Computed values

Within rev-vdW-DF2, ScGaSe2Te in Imm2 is found to have an atomic volume of 26.1 Å3/atom.